First-principles data

Rh₃IrAl₄ (P4/mmm); r²SCAN; calculated density 9.54 g/cm^3; decomposition energy ΔEd (compound minus competing phases) 0 meV atom⁻¹; E_coh 5.86 eV/atom; DOS(EF) 0.22 per eV per atom
K₂Ba₅Sb₄ (P-42m); r²SCAN; calculated energy band gap 1.41 eV
RaIBr (P-62m); r²SCAN+rVV10; average volume per atom 39.2 Å³/atom
RbAuI₂ (I4/mcm); r²SCAN+rVV10; magnetization M 0.00 Bohr magnetons per atom